Simulation summary

hafnium tantalum vanadium carbide Hf₂Ta₃VC₆ [C2/m], (100) facet, 9.4 Å slab by r2SCAN → N(E) within ~0.2 eV of EF 0.406 states/eV per atom
WCo₅Pt₆ intermetallic [Cmmm], (010) facet, 17.0 Å slab by r²SCAN+rVV10 → N(E) within ~0.2 eV of EF 0.621 states/eV per atom, spin polarization near the Fermi level -35.98 %, maximum local spin moment 2.195 μ_B
NbMn4P2 [P42/mnm], (100) surface, 10.0 Å film by PBEsol (remark: doubtful) → N(E) within ~0.2 eV of EF 0.881 states/eV per atom, spin polarization near the Fermi level -6.42 %, maximum local spin moment 3.132 μ_B
indium gold cobalt antimonide In₂AuCoSb₂ [R3̄m] by r²SCAN+rVV10 → N(E) within ~0.2 eV of EF 0.439 states/eV per atom
MoPd₄ intermetallic [R3̄m], (101̄1) facet, 4.7 Å slab by PBEsol (remark: doubtful) → N(E) within ~0.2 eV of EF 1.335 states/eV per atom
SrZnGa intermetallic [P6₃/mmc], (112̄0) facet, 9.1 Å slab by PBEsol (remark: doubtful) → N(E) within ~0.2 eV of EF 0.836 states/eV per atom
titanium zinc nitride Ti₃ZnN [P6₃/mmc] by OFR2 → N(E) within ~0.2 eV of EF 0.395 states/eV per atom
AgPSe [Pnma], (100) surface, 6.1 Å film by r²SCAN+SOC → N(E) within ~0.2 eV of EF 0.162 states/eV per atom
Pd5Sn [R32] by HSE12s → N(E) within ~0.2 eV of EF 0.372 states/eV per atom
FeCo4, (0001) film, about 8 Å thick ({111} on the underlying cubic axes) by rev-vdW-DF2+SOC → N(E) within ~0.2 eV of EF 1.089 states/eV per atom, maximum local spin moment 2.602 μ_B, maximum absolute site-resolved orbital moment m_orb 0.107 μ_B
Rh₃Al₄ intermetallic [R3̄m] by r2SCAN → N(E) within ~0.2 eV of EF 0.453 states/eV per atom
SrHfIr₂Al intermetallic [I4̄m2], (100) facet, 17.0 Å slab by HLE17 (remark: doubtful) → N(E) within ~0.2 eV of EF 0.503 states/eV per atom
Sc2Au3Ag, (110) film, about 12 Å thick, with Zn for the outermost Ag by HSE06 → N(E) within ~0.2 eV of EF 0.367 states/eV per atom
MnFe₂Ni intermetallic [P6̄m2], (112̄0) facet, 6.1 Å slab by r2SCAN → N(E) within ~0.2 eV of EF 0.707 states/eV per atom, spin polarization near the Fermi level -63.08 %, maximum local spin moment 4.194 μ_B
HfTiZnGa [I-4m2], (100) surface, 8.2 Å film by HSE06 → N(E) within ~0.2 eV of EF 0.696 states/eV per atom
yttrium molybdenum antimonide Y₆MoSb₂ [P6̄2m] by r2SCAN → N(E) within ~0.2 eV of EF 0.585 states/eV per atom
SrAgCu₂ intermetallic [R3m], (112̄0) facet, 4.3 Å slab by LDA → N(E) within ~0.2 eV of EF 0.368 states/eV per atom
Sc₃Rh₂ intermetallic [P3̄m1] by r²SCAN+rVV10 → N(E) within ~0.2 eV of EF 0.704 states/eV per atom
Nb₃Ru₄Cu intermetallic [I4/mmm], (100) facet, 4.4 Å slab by PBEsol (remark: doubtful) → N(E) within ~0.2 eV of EF 0.763 states/eV per atom
Fe5Co6Si [Immm], (001) surface, 5.9 Å film by r2SCAN → N(E) within ~0.2 eV of EF 0.608 states/eV per atom, spin polarization near the Fermi level -43.58 %, maximum local spin moment 3.194 μ_B
SrCo₂GeP(100) surface [I4mm], 7.5 Å slab by r²SCAN+rVV10 → N(E) within ~0.2 eV of EF 0.644 states/eV per atom
Ta5Sb4 [I4/m], (001) surface, 7.0 Å film by HISS → N(E) within ~0.2 eV of EF 0.553 states/eV per atom
TaIr5 [Cmmm], (100) surface, 5.8 Å film by r²SCAN+SOC → N(E) within ~0.2 eV of EF 1.055 states/eV per atom
BaZn intermetallic, (110)-oriented slab, thickness ≈ 11 Å by PBEsol → N(E) within ~0.2 eV of EF 0.878 states/eV per atom